Compound & Symmetry & Theory & Remark & Formation energy [eV atom⁻¹] \\
\hline
AgAl2BrS3 & No. 8 & DFT (LDA) & doubtful: it includes the strain energy of another functional's geometry & -0.99 \\